DFT results

According to PET-OMat-S (machine-learned potential), rhombohedral Cd2S3TeZn2 in R3m (remark: without LO-TO splitting) has a highest zone-center phonon frequency of 314 cm⁻¹.
At the DFT (PBEsol) level, ScZr2Rh4Zn in R-3m (remark: without LO-TO splitting) shows a highest zone-center phonon frequency of 263 cm⁻¹.